Mg<sub>3</sub>Y<sub>3</sub>Au<sub>2</sub>Ga [P-62m], V<sub>Y</sub><sup>0</sup> center, 27-atom cell
functional: r2SCAN+SOC
average DOS within approximately ±0.4 eV of the Fermi level: 0.620 states/eV per atom